Calculated properties

We ran HSE06 on S on O's site next to S on O's site in monoclinic HfO2 (space group P21/c) (charge -1, spin 1/2, on the O site with 3 Hf at a mean 2.08 Å and the O site with 3 Hf at a mean 2.08 Å, about C1 symmetry, nucleus: Hf with 7 O at 2.04 to 2.28 Å, 3.35 Å from the atom with the most spin) (remark: hardly checked against measurements for such a metal; the orbital term is left out, and may be large; the isotropic part lacks core polarization) and found that its ¹⁷⁷Hf Fermi contact hyperfine interaction is -8.12 MHz and its axial part (A∥ − A_iso)/2 of the ¹⁷⁷Hf hyperfine tensor is 1.64 MHz.

We ran PW6B95-D3(BJ)//ωB97X-D3(BJ) on the gas-phase ligand exchange Ta(CH3)3Cl2 + SiCl(CH3)3 → Ta(CH3)2Cl3 + Si(CH3)4 (remark: not checked against measurements) and found that its reaction enthalpy ΔH_r (298 K) is -43.0 kJ mol⁻¹.

When a surface Ti atom (bonded to 5 N, and to Cl of the adsorbate; 0.1 Å below the adsorbate-free surface's top heavy atom; one of 2 alike) beside intact adsorbed SiCl2 on clean TiN(100) (surface concentration Γ = 0.86 nm⁻²) is calculated with RPBE ΔSCF on r2SCAN+rVV10 geometries (remark: its lab check passed, but had no case like this), the titanium 2p3/2 core-electron binding energy shift (ΔCEBE) from the same level in the substrate is 0.00 eV.

We ran r2SCAN+rVV10 on the etch step (*O)3Si(CH3) + HF(g) + HF(g) → (*O)2SiF(CH3) + *OH + HF(g) (HF breaking the Si-O back bond, with a second HF as the proton's relay) on α-cristobalite SiO2(101) with 4.9 Si-CH3 per nm² (supercell cross-section 1.63 nm²) (remark: the saddle covers only a later part of the step) and found that its μ_⊥(TS) − μ_⊥(initial surface) per cell, positive toward the vacuum is -0.16 e Å.

We ran r2SCAN on a Ga atom (with a share of the trapped electrons; neighbours O at 1.88, 1.89 and 1.93 Å; nearest metal Ga at 2.56 Å; 1.48 Å from the defect) at an O vacancy with one H 2.8 Å away (charge -1; as H on metal; the missing O was bonded to 2 Ga and 2 Zn; the metals nearest to the vacant site are Ga at 1.5 Å, Ga at 1.6 Å, Zn at 2.5 Å, Zn at 2.8 Å and Ga at 3.6 Å) in a-InGaZnO4 at a low density of 5.24 g/cm³ (remark: a learned potential made the glass; metals trap two of the electrons, and in HSE06 such forms are almost never as stable as charge +1) and found that its increase in s-electron count within the atomic sphere relative to the same atom without the defect is 0.09.

When an O atom (neighbours Ga at 1.81 Å (which has 3 O), Zn at 1.95 Å (4 O), In at 2.14 Å (5 O); 1.96 Å from the defect) at an O vacancy holding one H (charge +1; as H on metal; the missing O was bonded to 1 In, 2 Ga and 1 Zn; nearest metals Ga at 1.8 Å, Zn at 2.2 Å, In at 2.4 Å, Ga at 3.1 Å and Zn at 3.5 Å) in amorphous In-Ga-Zn oxide (In:Ga:Zn = 2:3:1) is calculated with LAK ΔSCF on r2SCAN geometries (remark: not checked against measurements; a learned potential made the glass; includes a lasting rearrangement of the glass; without the cell's charged background, about 0.2 eV higher per unit of positive charge), the O 1s BE shift vs. mean O BE of the defect-free film is -0.21 eV.

We ran PBEsol ΔSCF on r2SCAN+rVV10 geometries on a surface Ti atom (bonded to 5 O, and to O of the adsorbate; 1.6 Å below the adsorbate-free surface's top heavy atom; Ti-O 1.85 to 2.04 Å, Ti-adsorbate O 2.01 Å) beside the adsorbed product of the step OH* + MeSO3H → O3SMe* + H2O on hydroxylated anatase TiO2(001), with 4.7 terminal OH per nm² (coverage 0.78 per nm²) (remark: its lab check passed, but had no case like this; the real surface's full reconstruction is left out; the product may have lower forms; less sure for a transition metal in a compound) and found that its titanium 2p3/2 core-electron binding energy shift (ΔCEBE) from the same level in the substrate is 0.13 eV.

We ran rev-vdW-DF2 on Rh on one top-plane Si site of the Si-terminated MnP-type RhSi(011) surface (axes chosen so that b < a < c) (remark: this method missed its lab check on pure metals) and found that its ΔE_sub (Rh from Rh(s), Si to Si(s)) is 2.49 eV and its ΔE_seg (this site minus the equivalent site at 4.2 Å depth) is -0.86 eV.